Compound  Symmetry  Theory  Remark  Result
HfZrSnO6 (hafnium zirconium tin oxide)  P3m1  DFT (PBE)  -  ρ 8.010 g/cc; average nearest-neighbor distance 2.201 Å; length of lattice vector a 3.576 Å; unit cell dimension c 9.069 Å; avg. NN distance at the Sn site (8 neighbors) 2.228 Å
WSnS4 (tungsten tin sulfide)  Cmmm  DFT (PBEsol)  -  ρ 5.711 g/cc; average nearest-neighbor distance 2.404 Å; length of lattice vector a 7.993 Å; lattice parameter b 8.067 Å; unit cell dimension c 3.885 Å; avg. NN distance at the W site (6 neighbors) 2.387 Å
MoWSe4 (molybdenum tungsten selenide)  P-6m2  rVV10  doubtful  ρ 7.720 g/cc
intermetallic Au3Pd3In2Sn  P3m1  DFT (PBE)  -  ρ 11.93 g/cc; average nearest-neighbor distance 2.758 Å; length of lattice vector a 4.581 Å; unit cell dimension c 9.639 Å; avg. NN distance at the Pd site (10 neighbors) 2.949 Å